Computed values

1. Al₂GaInN₄ (I4̄): LDA lowest Γ-point phonon frequency excluding acoustic modes (imaginary reported as negative) 179.1 cm⁻¹, average high-frequency dielectric constant 5.510, orientationally averaged refractive index in the long-wavelength limit 2.347, extraordinary minus ordinary refractive index -0.018
2. SbNbO4 (P21/c): r2SCAN lowest Γ-point phonon frequency excluding acoustic modes (imaginary reported as negative) 47.40 cm⁻¹, average high-frequency dielectric constant 5.222, orientationally averaged refractive index in the long-wavelength limit 2.285; vs lab value: SbNbO4 (stibiocolumbite, Pna21): refractive index 2.419 (single crystal, at 589 nm, middle principal value)
3. Heusler TiFe2Sn (Fm-3m), -1.6% biaxial strain in the (001) plane: PET-OMat-S (machine-learned potential) lowest Γ-point phonon frequency excluding acoustic modes (imaginary reported as negative) 219.2 cm⁻¹
4. SnK₄S₄ (P4̄3m): PET-MAD-S 1.6 (machine-learned potential) lowest Γ-point phonon frequency excluding acoustic modes (imaginary reported as negative) 64.65 cm⁻¹
5. D022 VAl3 (I4/mmm), +1.2% biaxial strain in the (001) plane: PBEsol lowest Γ-point phonon frequency excluding acoustic modes (imaginary reported as negative) 216.9 cm⁻¹
6. AuPt (P4/mmm), -1% biaxial strain in the (110) plane: EAM (force field) lowest Γ-point phonon frequency excluding acoustic modes (imaginary reported as negative) 102.1 cm⁻¹
7. Ga₂In₃P₄As (R3m): MACE-MPA-0 (machine-learned potential) lowest Γ-point phonon frequency excluding acoustic modes (imaginary reported as negative) 40.06 cm⁻¹
8. InAuCs₂Br₆ (I4/mmm): MACE-MPA-0 (machine-learned potential) lowest Γ-point phonon frequency excluding acoustic modes (imaginary reported as negative) -32.74 cm⁻¹
9. BC₂N (P222₁), -1% uniaxial strain along [001]: PBEsol lowest Γ-point phonon frequency excluding acoustic modes (imaginary reported as negative) 688.9 cm⁻¹, average high-frequency dielectric constant 5.659
10. InScY₂N₄ (Pmmm), +2.25% shear strain between [100] and [010]: PBE lowest Γ-point phonon frequency excluding acoustic modes (imaginary reported as negative) 43.53 cm⁻¹
11. InAl2Sb3 (P3m1), +0.5% uniaxial strain along [1-100]: PBE lowest Γ-point phonon frequency excluding acoustic modes (imaginary reported as negative) 37.01 cm⁻¹
12. MoWS₂Se₂ (P3m1): GFN1-xTB (tight binding) lowest Γ-point phonon frequency excluding acoustic modes (imaginary reported as negative) 13.73 cm⁻¹
13. Heusler InCu₂Lu, at 15 GPa: PBE lowest Γ-point phonon frequency excluding acoustic modes (imaginary reported as negative) 149.7 cm⁻¹
14. cinnabar HgTe, at 1 GPa: MACE-MPA-0 (machine-learned potential) lowest Γ-point phonon frequency excluding acoustic modes (imaginary reported as negative) 25.13 cm⁻¹
15. Ta₂CuLaO₇ (I4̄m2): SevenNet-l3i5 (machine-learned potential) lowest Γ-point phonon frequency excluding acoustic modes (imaginary reported as negative) 43.01 cm⁻¹
16. Sr₂GeMnO₆ (P3̄m1): CHGNet 0.3.0 (machine-learned potential) (remark: not the ground state) lowest Γ-point phonon frequency excluding acoustic modes (imaginary reported as negative) 36.88 cm⁻¹
17. ZnSiN₂ (R3m), on the lattice of ZnGeN2: LDA lowest Γ-point phonon frequency excluding acoustic modes (imaginary reported as negative) 172.9 cm⁻¹
18. HfSSe (C2/m), at 4.5 GPa: PBE+D3(BJ) lowest Γ-point phonon frequency excluding acoustic modes (imaginary reported as negative) 60.59 cm⁻¹
19. beta-Na₃SbS₄, +2% uniaxial strain along [111], other dimensions held: PBEsol lowest Γ-point phonon frequency excluding acoustic modes (imaginary reported as negative) 52.83 cm⁻¹, average high-frequency dielectric constant 4.983, orientationally averaged refractive index in the long-wavelength limit 2.232
20. SnZrSi₂O₈ (Pm): rigid-ion Morse (force field) lowest Γ-point phonon frequency excluding acoustic modes (imaginary reported as negative) -241.0 cm⁻¹
21. B₂NP (R3m), +0.8% biaxial strain in the (11-20) plane: PET-MAD-S 1.6 (machine-learned potential) lowest Γ-point phonon frequency excluding acoustic modes (imaginary reported as negative) 309.6 cm⁻¹
22. ordered Sn₀.₁₂₅Si₀.₈₇₅C (P3m1): PET-OMat-S (machine-learned potential) lowest Γ-point phonon frequency excluding acoustic modes (imaginary reported as negative) 69.44 cm⁻¹
23. half-Heusler BiNiSc: SevenNet-l3i5 (machine-learned potential) lowest Γ-point phonon frequency excluding acoustic modes (imaginary reported as negative) 154.2 cm⁻¹
24. ZnSb₂ (Pa3̄): MACE-MPA-0 (machine-learned potential) lowest Γ-point phonon frequency excluding acoustic modes (imaginary reported as negative) 10.61 cm⁻¹
25. AgPdTi₂ (Pmm2): MACE-MPA-0 (machine-learned potential) lowest Γ-point phonon frequency excluding acoustic modes (imaginary reported as negative) 57.78 cm⁻¹
26. ordered Sc₀.₂₅Al₀.₇₅N (Pm3̄m): LDA lowest Γ-point phonon frequency excluding acoustic modes (imaginary reported as negative) 259.8 cm⁻¹
27. BaMg2Bi2 (P-3m1), -3% biaxial strain in the (0001) plane: PBE lowest Γ-point phonon frequency excluding acoustic modes (imaginary reported as negative) 50.42 cm⁻¹
28. collapsed tetragonal Fe₂LaAs₂ (I4/mmm): AM05 lowest Γ-point phonon frequency excluding acoustic modes (imaginary reported as negative) 127.4 cm⁻¹
29. ordered Ga₀.₅Al₀.₅Sb (P3m1): MACE-MPA-0 (machine-learned potential) lowest Γ-point phonon frequency excluding acoustic modes (imaginary reported as negative) 50.75 cm⁻¹
30. ScTaO4 (Cmmm): MACE-MPA-0 (machine-learned potential) lowest Γ-point phonon frequency excluding acoustic modes (imaginary reported as negative) 16.17 cm⁻¹
31. hcp Sn: r2SCAN lowest Γ-point phonon frequency excluding acoustic modes (imaginary reported as negative) 12.08 cm⁻¹
32. BiZnMgI (P3m1): LDA lowest Γ-point phonon frequency excluding acoustic modes (imaginary reported as negative) 20.06 cm⁻¹